Simulation summary

rev-vdW-DF2 predicts that the C(CH3)CH(O)CHCCH ring adsorbed on Ir(100) has a Bader net charge Q_ads of -0.76 e, a ΔΦ (after minus before adsorption) at one adsorbate per 1.19 nm² of -0.87 eV and a wavenumber of the stiffest harmonic adsorbate mode of 3062 cm^-1.